DFT results

We ran r²SCAN on Cd6STe5 (C222) and found that its lattice parameter a is 6.449 Å, its lattice parameter b is 19.29 Å and its cell length c is 6.446 Å. When Sc3O (P6322) is calculated with LDA (remark: doubtful: it includes the strain energy of another functional's geometry), the heat of formation is -1.70 eV atom⁻¹.